{"compound": "elementary step *Al(N(CH3)2)2F → *Al(N(CH3)2)F + *N(CH3)2 over the Al–Rh-terminated RhAl (110) facet", "method": "rev-vdW-DF2", "length of the breaking Al-N bond in the transition state [Å]": 2.86, "imaginary frequency of the transition state (magnitude, rigid slab) [cm⁻¹]": 149, "q_Bader(ads) at the TS [e]": -0.28, "ZPE correction to Ea,fwd [eV]": -0.06}
{"compound": "the reaction Al(CH3CH(CH2)CH3)(N(CH3)2)* → Al(CH3CH(CH2)CH3)* + N(CH3)2* on Al-terminated Al3Ti(110)", "method": "rev-vdW-DF2", "length of the breaking Al-N bond in the transition state [Å]": 3.15, "imaginary frequency of the transition state (magnitude, rigid slab) [cm⁻¹]": 117, "q_Bader(ads) at the TS [e]": -0.84, "ZPE correction to Ea,fwd [eV]": -0.03}
{"compound": "the reaction Al(N(CH3)2)* → Al* + N(CH3)2* on Al/Ir-terminated IrAl(110)", "method": "rev-vdW-DF2", "length of the breaking Al-N bond in the transition state [Å]": 2.62, "imaginary frequency of the transition state (magnitude, rigid slab) [cm⁻¹]": 218, "q_Bader(ads) at the TS [e]": 0.57, "ZPE correction to Ea,fwd [eV]": -0.03}